DFT results

formula & space group & case & method & remark & result \\
\hline
Ti$_{3}$Ni$_{4}$ & R-3, No. 148 & Na$_{Ni}$ (14-fold site), substituted fraction x = 1/16 & DFT-LDA & - & DOS near E$_{F}$ (about ±0.4 eV) 1.033 states/eV per atom \\
Ti$_{7}$WCu$_{8}$ & Amm2, No. 38 & - & OFR2 & - & DOS near E$_{F}$ (about ±0.4 eV) 0.630 states/eV per atom \\
infinite-layer SrCuO$_{2}$ & - & Sn$_{Cu}$, substituted fraction x = 1/8 & r²SCAN+SOC & - & DOS near E$_{F}$ (about ±0.4 eV) 0.122 states/eV per atom \\
NbSnPt$_{2}$S$_{8}$ & C2/m, No. 12 & Pt$_{S}$ (q = 0) (site 2 of 4), supercell size: 24 atoms & r²SCAN+rVV10 & doubtful: the average over energy may be far from the value at the Fermi level itself, and can even change the other way & DOS near E$_{F}$ (about ±0.4 eV) 0.206 states/eV per atom \\
La$_{2}$ScRh$_{4}$P$_{3}$ & P-4m2, No. 115 & - & DFT-LDA & - & DOS near E$_{F}$ (about ±0.4 eV) 0.598 states/eV per atom \\
Zr$_{2}$Te & C2/m, No. 12 & - & GGA-PBEsol & - & DOS near E$_{F}$ (about ±0.4 eV) 0.866 states/eV per atom \\
hcp Fe & - & Rh$_{Fe}$, substituted fraction x = 1/36 & r²SCAN & - & DOS near E$_{F}$ (about ±0.4 eV) 1.016 states/eV per atom; spin polarization near E$_{F}$ -66.44 %; largest local spin magnetic moment μ$_{spin}$ 2.640 μB \\
Ga$_{8}$Ge & C2/m, No. 12 & Sn$_{Ga}$ (next to 8 Ga and 1 Ge), substituted fraction x = 1/24 & HSE12s & - & DOS near E$_{F}$ (about ±0.4 eV) 0.378 states/eV per atom \\
Ni$_{3}$Sb$_{2}$As$_{2}$ & P2$_{1}$/c, No. 14 & Co$_{Ni}$ (8-fold site), substituted fraction x = 1/12 & DFT-LDA & - & DOS near E$_{F}$ (about ±0.4 eV) 0.539 states/eV per atom \\
Ta$_{2}$CrB$_{2}$ & P4/mbm, No. 127 & Ga$_{B}$, substituted fraction x = 1/12 & GGA-PBEsol & - & DOS near E$_{F}$ (about ±0.4 eV) 0.313 states/eV per atom \\
CrRu$_{3}$Al$_{2}$ & Cmmm, No. 65 & - & GGA-PBEsol & - & DOS near E$_{F}$ (about ±0.4 eV) 0.623 states/eV per atom; spin polarization near E$_{F}$ 36.30 %; largest local spin magnetic moment μ$_{spin}$ 0.922 μB \\
LaCu2Al3 & P6/mmm & neutral Al-on-Cu antisite, 72-atom cell & GGA-PBEsol & - & DOS near E$_{F}$ (about ±0.4 eV) 0.322 states/eV per atom \\
TaMo4N5 & Amm2 & - & GGA-PBEsol & - & DOS near E$_{F}$ (about ±0.4 eV) 0.488 states/eV per atom \\
LaRu$_{2}$Sb$_{2}$ & Cmme, No. 67 & - & HISS & - & DOS near E$_{F}$ (about ±0.4 eV) 0.421 states/eV per atom \\
Cr3Si-type Mo$_{3}$Si & - & Sb$_{Si}$, substituted fraction x = 1/8 & HSE & - & DOS near E$_{F}$ (about ±0.4 eV) 0.399 states/eV per atom \\
TaNi$_{6}$Zn & P-6m2, No. 187 & V$_{Ni}$ (q = 0) (site 1 of 2), supercell size: 24 atoms & HSE & doubtful: the average over energy may be far from the value at the Fermi level itself, and can even change the other way & DOS near E$_{F}$ (about ±0.4 eV) 0.329 states/eV per atom \\
V5BGe3 & P63/mcm & - & HSE & - & DOS near E$_{F}$ (about ±0.4 eV) 0.469 states/eV per atom \\
Re$_{4}$FeSi$_{3}$ & I4/mcm, No. 140 & - & TASK & - & DOS near E$_{F}$ (about ±0.4 eV) 0.617 states/eV per atom; spin polarization near E$_{F}$ -13.54 %; largest local spin magnetic moment μ$_{spin}$ 2.713 μB \\
Cu$_{2}$SnTe$_{3}$ & Imm2, No. 44 & - & r²SCAN & - & DOS near E$_{F}$ (about ±0.4 eV) 0.169 states/eV per atom \\
Hf$_{2}$Fe$_{2}$Zn & P4/mbm, No. 127 & Cu$_{Fe}$, substituted fraction x = 1/12 & HSE & - & DOS near E$_{F}$ (about ±0.4 eV) 0.516 states/eV per atom; spin polarization near E$_{F}$ 5.57 %; cell spin magnetic moment 18.45 μB; largest local spin magnetic moment μ$_{spin}$ 2.473 μB \\
HfTiMoSi$_{6}$ & P2, No. 3 & Ag$_{Ti}$, substituted fraction x = 1/4 & HISS & - & DOS near E$_{F}$ (about ±0.4 eV) 0.228 states/eV per atom \\
SrCaF$_{2}$ & R-3m, No. 166 & O$_{F}$, 25% O doping & HISS & doubtful: the average over energy may be far from the value at the Fermi level itself, and can even change the other way & DOS near E$_{F}$ (about ±0.4 eV) 0.200 states/eV per atom \\
Heusler VNi$_{2}$Al & - & Co$_{Ni}$, substituted fraction x = 1/16 & GGA-PBEsol & - & DOS near E$_{F}$ (about ±0.4 eV) 1.065 states/eV per atom; spin polarization near E$_{F}$ 0.39 %; largest local spin magnetic moment μ$_{spin}$ 0.845 μB \\
NiAuAgIn$_{2}$ & P3m1, No. 156 & - & vdW-DF2 & - & DOS near E$_{F}$ (about ±0.4 eV) 0.480 states/eV per atom \\